DFT results

optB88-vdW predicts that an In-on-Al substitution in AlFeMnMoV in R3m (1 in 7) has a DOS near E$_{F}$ (about ±0.4 eV) of 0.698 states/eV per atom.

PET-OMAD-S (machine-learned potential) predicts that InMoHf$_{2}$ in P4/mmm has a Hill shear modulus of 48.89 GPa, a VRH Young's modulus of 129.0 GPa, a c$_{11}$ of 182.7 GPa, a c$_{12}$ of 99.66 GPa, a c$_{13}$ of 97.87 GPa and a c$_{33}$ of 131.3 GPa.

DFT (r2SCAN) predicts that a neutral In vacancy (site 1 of 4) in In4Ga3PAs6 in P1 (28-atom cell) (remark: doubtful: the moment doesn't fit the electron count, so bands are partly filled on this k-mesh) has a total magnetization of the cell of 0.679 μB and a maximum local spin moment of 0.298 μB.

DFT (r2SCAN) gives Pt$_{2}$PdSb$_{2}$ in R$\bar{3}$m a cell volume per atom of 19.9 A^3/atom.

r²SCAN+SOC predicts that a Hf-on-Ta substitution (site 5 of 5) in ordered Ta$_{0.625}$Nb$_{0.375}$W in Cmm2 (20% Hf) has a DOS near E$_{F}$ (about ±0.4 eV) of 0.811 states/eV per atom.

DFT (r2SCAN) predicts that a Mg-on-Pb substitution in Pb$_{3}$Zr$_{5}$Sb in P6$_{3}$/mcm (1 in 12) has a cell parameter a of 8.902 Å, a cell parameter along the c axis of 6.053 Å, a ⟨d$_{NN}$⟩ (dopant site, 9-fold coordination) of 3.133 Å and an atomic volume change ΔΩ/Ω$_{0}$ of -0.045 %.

OFR2 predicts that the (110) surface plane of ZnCuPtTa in F$\bar{4}$3m (13.0 Å film) (remark: doubtful: it includes the strain energy of another functional's geometry) has a surface energy of 1.97 J m-2.

hybrid DFT (HSE06) gives the (11$\bar{2}$0) surface plane of ordered Cd$_{0.4}$Hg$_{0.6}$S$_{0.4}$Te$_{0.6}$ in R3m (6.6 Å film) (remark: doubtful: it includes the strain energy of another functional's geometry) a surface energy of 0.17 J m-2.

r²SCAN+SOC gives Bi$_{3}$Hf$_{4}$Sb$_{5}$ in Fmm2 a formation energy referenced to the P4/nmm phases of HfSb$_{2}$ and HfBi$_{2}$ of 1.842 meV atom⁻¹.

hybrid DFT (HSE06) predicts that BiCuYb in P6$_{3}$mc (remark: doubtful: it includes the strain energy of another functional's geometry) has an enthalpy of formation of -0.58 eV per atom.

DFT (r2SCAN) predicts that a Si-on-Sb substitution (site 3 of 6) in Ga$_{2}$InSb$_{3}$ in P3m1 (1 in 18) has an energy of substitution of 0.94 eV.

DFT-PBEsol gives Al$_{4}$RhMg$_{2}$Ge$_{2}$ in C2/m a DOS near E$_{F}$ (about ±0.4 eV) of 0.262 states/eV per atom.

r²SCAN-L predicts that a B-on-Te substitution in NiAs-type scandium monotelluride (12.5% B) has a DOS near E$_{F}$ (about ±0.4 eV) of 0.602 states/eV per atom.

MACE-MPA-0 (machine-learned potential) predicts that the (010) surface plane of Cu$_{2}$SiSeTe$_{2}$ in Cmc2$_{1}$ (3.5 Å film) has a surface energy of 0.20 J m-2.

r²SCAN+D4+SOC gives the (100) surface of InAl2As2Sb in I-4m2 (6.3 Å film) a surface energy of 0.81 J m-2.

HISS gives FrAgSnCl4F2 in C2 a bulk modulus B$_{0}$ of 9 GPa.